First-principles data

[HSE06] In2PbBr6 (R3): calculated smallest direct gap = 3.194 eV, hole mass (harmonic mean over directions) = 2.380 m_e
[MACE-MPA-0 (machine-learned potential)] ReNi8 (I4/mmm): formation energy = -0.01 eV per atom
[PET-OMat-S (machine-learned potential)] Y3CoZn2 (P4/mmm): elastic constant C44 = 30.00 GPa, Poisson's ratio (Hill average) = 0.293, longitudinal speed of sound in a polycrystal = 4.231 km/s, transverse speed of sound in a polycrystal = 2.290 km/s, elastic Debye temperature = 273.6 K
[PET-MAD-S 1.6 (machine-learned potential)] zinc titanium nitride (I-42d): shear modulus (Hill average) = 59.34 GPa, Young's modulus (Hill average) = 159.0 GPa, elastic constant C11 = 204.5 GPa, elastic constant C12 = 137.6 GPa, elastic constant C13 = 144.4 GPa, elastic constant C33 = 233.2 GPa
[PBEsol] ordered Ba0.25Sr0.75O (Pm-3m) (remark: without LO-TO splitting): highest zone-center phonon frequency = 291 cm⁻¹
[optPBE-vdW] ordered SiSbTe1.5Se1.5 (P1): formation energy = -0.22 eV per atom
[r²SCAN] In2 N7 Sc3 Y2 (R3m), -4.5% biaxial strain in the (0001) plane: energy relative to the unstrained cell = 76.27 meV/atom, mean in-plane stress, positive in tension = -23.00 GPa
[PBEsol] Ge5 La1 (Immm), +2.25% biaxial strain in the (100) plane, other dimensions held (remark: without LO-TO splitting): highest zone-center phonon frequency = 200 cm⁻¹